{"compound": "amorphous InGaZnO4 cooled from the melt at 3 K/ps", "system": "Zn atom (bonded to 5 O; 2.61 Å from the defect) at interstitial H (charge -1; as a hydroxyl; nearest metals Zn at 2.5 Å, Zn at 2.6 Å, Ga at 2.7 Å, Zn at 2.8 Å and Ga at 3.2 Å)", "method": "LAK on r²SCAN geometries", "remark": "such values missed their lab check; a learned potential made the glass; metals trap two of the electrons, and in HSE06 such forms are almost never as stable as charge +1; includes a lasting rearrangement of the glass; the sign means little, as η is near 1", "quadrupole coupling C_Q of ⁶⁷Zn [MHz]": 20.2}